Formula, Space group, System, Method, ΔE_sub [eV]
Co3NiSi8, #123, "Si-site Bi (next to 2 Co and 2 Ni), 1 of 32 replaced", PET-MAD-S 1.6 (machine-learned potential), 3.4